Formula; Case; Method; Remark; Result
O vacancy with added H and F near the interface of amorphous HfO2 on amorphous InGa3Zn2O8; 0.7 Å deep in a-InGa3Zn2O8, measured from interface 1; HISS; "one site in one model; a nearby site is lower; a lower state of another sort isn't counted; a lower structure may be missing; not checked against measurements"; "ΔE of passivation exchanging atoms with molecular H2 and F2 (negative means exothermic), EF = midgap of amorphous InGa3Zn2O8 -4.31 eV; passivation reaction energy (negative if exothermic) from HF (Fermi level at mid-gap of amorphous InGa3Zn2O8) -1.27 eV"
amorphous InGaZnO4 cooled from the melt at 3 K/ps; Zn atom (bonded to 4 O at 1.90 to 2.11 Å), pristine structure from quench run 1; r2SCAN with semicore states; "such values missed their lab check; a learned potential made the glass"; ⁶⁷Zn quadrupole coupling constant (C_Q) 27.0 MHz
W(CO)2⁺ formation via neutral loss of NH3 from W(CO)2(NH3)⁺ in the gas phase; -; ωB97M-V//ωB97X-D3(BJ); "not checked against measurements; a ground state's spin is unsure"; dissociation energy at 0 K 2.36 eV
In-Ga-Zn oxide (amorphous, 4:1:1 metal atomic ratio); In atom (bonded to 6 O at 2.09 to 2.40 Å), pristine structure from quench run 4; r2SCAN with semicore states; "such values missed their lab check, which had only other elements; a learned potential made the glass"; ¹¹⁵In nuclear quadrupole coupling constant (C_Q) -226 MHz